Simulation summary

## trigonal Rh-Ni-Zn compound Rh2NiZn3(10-10) slab in P-3m1, film thickness 3.6 Å
r²SCAN+rVV10 results
density of states within about 0.2 eV of the Fermi level: 1.156 states/eV per atom

## SrLa2Ag in P4mm, (110) surface, 8.0 Å film
v2-sregTM results
density of states within about 0.2 eV of the Fermi level: 1.257 states/eV per atom